Calculated properties

Ir1 Pd1 (I4_1/amd) by r2SCAN-L -> density of electronic states g(E) within roughly 0.2 eV on either side of the Fermi level 1.199 states/eV per atom, mean Fermi velocity ⟨v_F⟩ 3.711 10⁵ m/s
Hg2ZnTe3 (P-3m1) by BEEF-vdW -> density of electronic states g(E) within roughly 0.2 eV on either side of the Fermi level 0.606 states/eV per atom
S3 Zr2 (C2/m), -1.5% uniaxial strain along [100] by rSCAN -> density of electronic states g(E) within roughly 0.2 eV on either side of the Fermi level 0.456 states/eV per atom
Pt5 Re1 (P-62m) by DFT (r2SCAN) -> density of electronic states g(E) within roughly 0.2 eV on either side of the Fermi level 1.189 states/eV per atom